Computed values

SiGe(001) with a rhodium ditelluride overlayer / r2SCAN / γ_int: 0.63 J m-2
amorphous Y0.6P0.4O1.9–gallium nitride interface / r2SCAN (remark: a learned potential made the glass) / dielectric film density: 3.871 g/cm^3 / ε_inf (insulator): 2.956
tungsten(110) on top of spinel-structured zinc gallate (001) / r2SCAN+rVV10 / film–substrate separation: 1.89 angstrom
monoclinic zinc metavanadate (001)/trigonal SrMg2Bi2(0001) interface / r2SCAN+rVV10 / ideal work of separation: 0.73 J m-2 / minimum distance across the interface d_min: 2.00 angstrom / potential step due to the interface dipole: 0.78 eV
germanium(111) with a Ni4B3 overlayer / r2SCAN / γ_int: 0.92 J m-2
Pt(001)/GaN(0001) interface with Sb on the N site, 1.42 x 10^14 cm^-2 / HSE06 (remark: a nearly equal site gives another shift; a lone dopant may differ; an idealized interface; the same calculation in r2SCAN failed its lab check on Si and Ge) / dopant energy on the N sublattice deep inside GaN, relative to the primary interface site: 5.08 eV / site energy w.r.t. the main interface site (substituting for N, 4th GaN atomic layer): 4.68 eV / substitutional site energy on the N site at the interface, relative to the main interface site: 0.00 eV
orthorhombic scandium digermanide (010)/α-W(110) interface / r2SCAN+rVV10 / ideal work of separation: 4.63 J m-2 / minimum distance across the interface d_min: 2.64 angstrom / contact potential difference: 0.08 eV
amorphous Ga0.8Hf0.2O1.6–gallium nitride interface / dielectric-dependent PBE0 (remark: a learned potential made the glass) / computed band gap of the dielectric: 5.076 eV